Computed values

| compound | case | theory | remark | ΔrH(298 K) [eV] |
|---|---|---|---|---|
| reaction 5 Ni(dmap)2(g) + 13 Al(C2H5)3(g) → Ni5Al3(s) + 10 Al(C2H5)2(dmap)(g) + 19/2 C2H4(g) + 19/2 C2H6(g) | dmap: 1-dimethylamino-2-propoxide | ωB97M(2) with measured sublimation enthalpies and rev-vdW-DF2's formation energy of the solid | the same calculation in ωB97M-V missed its lab check | -20.75 |
| reaction Co(CO)3(NO)(g) + 2 SiH3N(CH3)2(g) → CoSi2(s) + HN(CH3)2(g) + HCN(g) + 4 CO(g) + 7/2 H2(g) + NH3(g) | - | ωB97M-V with measured sublimation enthalpies and rev-vdW-DF2's formation energy of the solid | this method missed its lab check | -1.40 |
| the reaction RuCl4(g) + 2 [Al(CH3)2Cl]2(g) → Ru(s) + 4 Al(CH3)Cl2(g) + 4 CH3(g) | - | ωB97M(2) with measured sublimation enthalpies | the same calculation in ωB97M-V missed its lab check | 2.88 |
| Mo(C6H6)2 (g) + 12 O2 (g) = Mo (s) + 12 CO2 (g) + 6 H2 (g) | - | CCSD(T) with measured sublimation enthalpies | - | -51.95 |
| reaction WOCl4(g) + 4 SiH3CH3(g) → WSi2(s) + 2 SiCl2(g) + CO(g) + 15/2 H2(g) + 3 CH3(g) | - | CCSD(T) with measured sublimation enthalpies and rev-vdW-DF2's formation energy of the solid | - | 7.20 |
| reaction Ru(acac)2(CO)2(g) + Al(CH3CH(CH2)CH3)3(g) → RuAl(s) + 9/2 CH3C(CH2)CH3(g) + 6 CO(g) + 5/2 H2(g) | acac: acetylacetonate | CCSD(T) with measured sublimation enthalpies and rev-vdW-DF2's formation energy of the solid | - | 4.65 |
| reaction 5 Ti(CH3)Cl3(g) + 18 SiH3N(CH3)2(g) → Ti5Si3(s) + 18 CH3NCH2(g) + 15 SiH3Cl(g) + 11 H2(g) + 5 CH4(g) | - | ωB97M(2) with measured sublimation enthalpies and rev-vdW-DF2's formation energy of the solid | the same calculation in ωB97M-V missed its lab check | 19.52 |
| the reaction Pt(CH3)2(cod)(g) + 10 NH3(g) → Pt(s) + 10 HCN(g) + 19 H2(g) | cod: 1,5-cyclooctadiene | ωB97M(2) with measured sublimation enthalpies | the same calculation in ωB97M-V missed its lab check | 17.78 |
| reaction Ni(iPr-amd)2(g) + 2 SiH2I2(g) → NiSi2(s) + 2 CH3CH(CH3)NCHCH3(g) + 2 CH3CN(g) + C2H2(g) + 2 H2(g) + 4 HI(g) | iPr-amd: N,N'-diisopropylacetamidinate | ωB97M(2) with measured sublimation enthalpies and rev-vdW-DF2's formation energy of the solid | the same calculation in ωB97M-V missed its lab check | 5.73 |
| reaction Ti(CH3)2Cp2(g) + 2/3 Si3H8(g) → TiSi2(s) + 2 CpH(g) + 1/2 C2H4(g) + 5/3 H2(g) + CH4(g) | - | ωB97M-V with measured sublimation enthalpies and rev-vdW-DF2's formation energy of the solid | this method missed its lab check | -0.99 |
| reaction 1/2 [ScBr3]2(g) + 15/2 SiH2I2(g) → ScSi(s) + 5 SiHI3(g) + 3/2 SiBr2(g) + 5 H2(g) | - | ωB97M-V with measured sublimation enthalpies and rev-vdW-DF2's formation energy of the solid | this method missed its lab check | 3.10 |
| reaction 2 WOF4(g) + B2H6(g) → W(s) + WO2F2(g) + 2 BF3(g) + 3 H2(g) | - | CCSD(T) with measured sublimation enthalpies | - | -4.22 |
| reaction 21/2 [AlH(CH3)2]2(g) + 9/4 [CuCl]4(g) → Cu9Al4(s) + 8 Al(CH3)3(g) + 9 Al(CH3)2Cl(g) + 21/2 H2(g) | - | ωB97M-V with measured sublimation enthalpies and rev-vdW-DF2's formation energy of the solid | this method missed its lab check | -7.00 |
| reaction Cu(P(CH3)3)(acac)(g) + 7/4 O2(g) → Cu(s) + CH3C(O)CHCO(g) + P(CH3)3(g) + CO2(g) + 3/2 H2O(g) | acac: acetylacetonate | ωB97M(2) with measured sublimation enthalpies | the same calculation in ωB97M-V missed its lab check | -5.85 |
| growth of solid Mo5Si3 from vapor-phase reactants (5 MoF6 + 13 SiH3CH3 → Mo5Si3 + 10 SiF3CH3↑ + 18 H2↑ + 3 CH4↑) | - | ωB97M-V with measured sublimation enthalpies and rev-vdW-DF2's formation energy of the solid | this method missed its lab check | -49.99 |
| reaction 3 MoO2Br2(g) + 12 SiH3Cl(g) → MoSi2(s) + 2 MoOBr3(g) + 6 SiCl2(g) + 4 SiO(g) + 18 H2(g) | - | CCSD(T) with measured sublimation enthalpies and rev-vdW-DF2's formation energy of the solid | - | 11.08 |
| reaction Ni(CH2CHCH2)Cp(g) + 4 N2H4(g) → Ni(s) + 8 HCN(g) + 9 H2(g) | - | ωB97M-V with measured sublimation enthalpies | this method missed its lab check | 4.98 |
| the reaction Rh(MeCp)(chd)(g) + 3 N2H4(g) → Rh(s) + C6H6(g) + 6 HCN(g) + 15/2 H2(g) | chd: 1,3-cyclohexadiene | ωB97M-V with measured sublimation enthalpies | this method missed its lab check | 4.38 |
| the reaction 3 Ni(Me-amd)2(g) + SiHCl3(g) → Ni3Si(s) + 6 CH3NCCH2(g) + 6 HCN(g) + 8 H2(g) + 3 HCl(g) | Me-amd: N,N'-dimethylacetamidinate | ωB97M-V with measured sublimation enthalpies and rev-vdW-DF2's formation energy of the solid | this method missed its lab check | 15.68 |
| the reaction 13 Al(CH3CH(CH2)CH3)3(g) + 3 TiI4(g) → Ti3Al(s) + 12 Al(CH3CH(CH2)CH3)2I(g) + 15/2 CH3CH(CH3)CH3(g) + 15/2 CH3C(CH2)CH3(g) | - | ωB97M-V with measured sublimation enthalpies and rev-vdW-DF2's formation energy of the solid | this method missed its lab check | -4.59 |
| reaction Ir(hfac)(CO)2(g) + O2(g) → Ir(s) + CF3CHO(g) + 3/2 CF2O(g) + 7/2 CO(g) | hfac: hexafluoroacetylacetonate | ωB97M-V with measured sublimation enthalpies | this method missed its lab check | -1.99 |
| reaction Ti(C6H6)2(g) + SiCl4(g) + 2 H2(g) → TiSi(s) + 2 C6H6(g) + 4 HCl(g) | - | ωB97M-V with measured sublimation enthalpies and rev-vdW-DF2's formation energy of the solid | this method missed its lab check | 0.68 |
| reaction Co(tmeda)Cl2(g) + 5/3 Al(CH3)3(g) → CoAl(s) + 2/3 AlCl3(g) + 9/2 C2H4(g) + 2 HCN(g) + 11/2 H2(g) | tmeda: tetramethylethylenediamine | ωB97M(2) with measured sublimation enthalpies and rev-vdW-DF2's formation energy of the solid | the same calculation in ωB97M-V missed its lab check | 5.09 |